{"formula": "TiVGe", "sg": "I4/mmm", "case": "(001) surface, 20.8 Å film", "xc": "LDA", "density of states within about 0.2 eV of the Fermi level [states/eV per atom]": 0.788}
{"formula": "TaRu", "case": "(010) film, about 10 Å thick, with Co for the outermost Ru", "xc": "HSE12s", "density of states within about 0.2 eV of the Fermi level [states/eV per atom]": 0.445, "spin polarisation near the Fermi level [%]": -3.66, "largest spin moment on one atom [μB]": 1.835}
{"formula": "MgSc4Ag", "case": "(101) film, about 13 Å thick", "xc": "EV93", "density of states within about 0.2 eV of the Fermi level [states/eV per atom]": 1.665}
{"formula": "Ir3Co(11-20) slab", "sg": "P-6m2, hexagonal", "case": "slab thickness = 4.0 Å", "xc": "optB88-vdW", "density of states within about 0.2 eV of the Fermi level [states/eV per atom]": 1.932, "spin polarisation near the Fermi level [%]": -12.55, "largest spin moment on one atom [μB]": 1.755}
{"formula": "PtPd2Au", "sg": "R-3m, rhombohedral", "xc": "r²SCAN", "density of states within about 0.2 eV of the Fermi level [states/eV per atom]": 1.386, "mean Fermi velocity [10⁵ m/s]": 3.144}
{"formula": "Co3Ni2Si5(110) slab", "sg": "P4/mmm, tetragonal", "case": "slab thickness = 3.9 Å", "xc": "HISS", "remark": "doubtful", "density of states within about 0.2 eV of the Fermi level [states/eV per atom]": 0.284}
{"formula": "VMoNbS6", "sg": "Cm, monoclinic", "xc": "rVV10", "density of states within about 0.2 eV of the Fermi level [states/eV per atom]": 0.459, "shear modulus (Hill average) [GPa]": 30.96, "Young's modulus (Hill average) [GPa]": 78.00, "Poisson's ratio (Hill average)": 0.260}
{"formula": "VRh2Pt", "sg": "Ama2, orthorhombic", "xc": "PBEsol", "density of states within about 0.2 eV of the Fermi level [states/eV per atom]": 0.736, "shear modulus (Hill average) [GPa]": 131.1, "Young's modulus (Hill average) [GPa]": 341.4, "Poisson's ratio (Hill average)": 0.302, "longitudinal speed of sound in a polycrystal [km/s]": 5.785, "transverse speed of sound in a polycrystal [km/s]": 3.082}
{"formula": "BaSrPd2P2(11-20) slab", "sg": "P-3m1, trigonal", "case": "slab thickness = 8.3 Å", "xc": "r²SCAN", "density of states within about 0.2 eV of the Fermi level [states/eV per atom]": 0.673}
{"formula": "Cr4Al", "case": "(110) thin film, ~9 Å slab cut parallel to {310} of the cubic parent structure, with V occupying the outermost Cr sites", "xc": "HISS", "density of states within about 0.2 eV of the Fermi level [states/eV per atom]": 0.448}
{"formula": "Ti2Co", "sg": "I4/mmm", "case": "(001) surface, 9.5 Å film", "xc": "PBEsol", "density of states within about 0.2 eV of the Fermi level [states/eV per atom]": 1.393}
{"formula": "AgAl3(100) slab", "sg": "P4/nmm, tetragonal", "case": "slab thickness = 5.7 Å", "xc": "HISS", "density of states within about 0.2 eV of the Fermi level [states/eV per atom]": 0.233}
{"formula": "PbFCl-type CeOCl(100) slab", "sg": "P4/nmm, tetragonal", "case": "slab thickness = 4.0 Å", "xc": "PBEsol", "remark": "doubtful", "density of states within about 0.2 eV of the Fermi level [states/eV per atom]": 3.375}
{"formula": "CaTi2Ir3(110) slab", "sg": "P4/mmm, tetragonal", "case": "slab thickness = 8.6 Å", "xc": "PBEsol", "density of states within about 0.2 eV of the Fermi level [states/eV per atom]": 0.761}
{"formula": "ErZn", "case": "(110) film, about 7 Å thick, with Y for the outermost Er", "xc": "HSE06", "density of states within about 0.2 eV of the Fermi level [states/eV per atom]": 0.732, "spin polarisation near the Fermi level [%]": -2.94, "largest spin moment on one atom [μB]": 3.029}
{"formula": "Mg3La4Y", "sg": "P4/mmm", "case": "(110) surface, 10.9 Å film", "xc": "r²SCAN", "density of states within about 0.2 eV of the Fermi level [states/eV per atom]": 1.213}
{"formula": "HfGaAl(100) slab", "sg": "P4/nmm, tetragonal", "case": "slab thickness = 7.7 Å", "xc": "LDA", "density of states within about 0.2 eV of the Fermi level [states/eV per atom]": 0.562}
{"formula": "Sc4HfAl2(0001) slab", "sg": "R-3m, rhombohedral", "case": "slab thickness = 21.8 Å", "xc": "r²SCAN", "density of states within about 0.2 eV of the Fermi level [states/eV per atom]": 1.075}
{"formula": "Ni3Sn2Sb(100) slab", "sg": "Cmcm, orthorhombic", "case": "slab thickness = 11.8 Å", "xc": "HSE06", "density of states within about 0.2 eV of the Fermi level [states/eV per atom]": 0.445}
{"formula": "CaRuCuSi2", "sg": "I-4m2, tetragonal", "xc": "HSE06", "density of states within about 0.2 eV of the Fermi level [states/eV per atom]": 0.443}
{"formula": "YRhSb(110) slab", "sg": "F-43m, cubic", "case": "slab thickness = 11.4 Å", "xc": "AM05", "density of states within about 0.2 eV of the Fermi level [states/eV per atom]": 0.795}
{"formula": "Pt6AuCu5(001) slab", "sg": "Immm, orthorhombic", "case": "slab thickness = 11.6 Å", "xc": "r²SCAN", "remark": "doubtful", "density of states within about 0.2 eV of the Fermi level [states/eV per atom]": 0.867}
{"formula": "Ti4Fe(100) slab", "sg": "I4/m, tetragonal", "case": "slab thickness = 10.6 Å", "xc": "r2SCAN+rVV10", "density of states within about 0.2 eV of the Fermi level [states/eV per atom]": 1.166}
{"formula": "Sc4InGaN2", "sg": "P-6m2, hexagonal", "xc": "HISS", "density of states within about 0.2 eV of the Fermi level [states/eV per atom]": 0.410}
{"formula": "Ti3Rh2Pd", "sg": "P4/mmm", "xc": "r2SCAN+rVV10", "density of states within about 0.2 eV of the Fermi level [states/eV per atom]": 1.244}
{"formula": "FeNi5", "sg": "Cmmm", "case": "(010) surface, 20.8 Å film", "xc": "PBEsol", "density of states within about 0.2 eV of the Fermi level [states/eV per atom]": 0.978, "spin polarisation near the Fermi level [%]": -67.11, "largest spin moment on one atom [μB]": 2.803}
{"formula": "Mg3Pd", "sg": "P63/mmc", "case": "(11-20) surface, 11.5 Å film", "xc": "PBEsol", "remark": "doubtful", "density of states within about 0.2 eV of the Fermi level [states/eV per atom]": 0.528}
{"formula": "HfZr2NbN4(11-20) slab", "sg": "R3m, rhombohedral", "case": "slab thickness = 4.8 Å", "xc": "r²SCAN", "density of states within about 0.2 eV of the Fermi level [states/eV per atom]": 0.484}
{"formula": "SrLaO4", "sg": "Cm, monoclinic", "xc": "r²SCAN", "density of states within about 0.2 eV of the Fermi level [states/eV per atom]": 1.166}
{"formula": "Mg2Au4AgAl(11-20) slab", "sg": "R-3m, rhombohedral", "case": "slab thickness = 9.1 Å", "xc": "HSEsol", "density of states within about 0.2 eV of the Fermi level [states/eV per atom]": 0.268}
{"formula": "La4YCu5(110) slab", "sg": "P4/mmm, tetragonal", "case": "slab thickness = 7.5 Å", "xc": "BLYP", "density of states within about 0.2 eV of the Fermi level [states/eV per atom]": 1.077}
{"formula": "MgSc2N(10-10) slab", "sg": "P6_3/mmc, hexagonal", "case": "slab thickness = 5.5 Å", "xc": "r²SCAN", "remark": "doubtful", "density of states within about 0.2 eV of the Fermi level [states/eV per atom]": 0.920}